DFT results

GGA-PBEsol gives the hcp Ru(0001) / 4 atomic planes of bcc Ta(110) / fcc Rh(111) junction (written from the bottom layer up, lattice-matched with 11:9:11 surface cells, strains up to 0.3%, close-packed rows misoriented by 5° at the lower interface and 5° at the upper) (remark: the same calculation in r2SCAN missed its lab check; an idealized interface) a work of adhesion (between the lower Ru and the Ta) of 5.50 J/m² and a work of adhesion (between the Ta and the upper Rh) of 5.74 J/m².